r2SCAN gives Al4PdRh in C2/m an imaginary part of the interband dielectric function at 3 eV of 18 and an imaginary part of the interband dielectric function at 5 eV of 12.
r2SCAN gives PdMg3Y3Si2 in P-62m an imaginary part of the interband dielectric function at 0.5 eV of 23, an imaginary part of the interband dielectric function at 0.75 eV of 30, an imaginary part of the interband dielectric function at 1 eV of 30, an imaginary part of the interband dielectric function at 1.25 eV of 19, an imaginary part of the interband dielectric function at 1.5 eV of 19 and an imaginary part of the interband dielectric function at 2 eV of 20.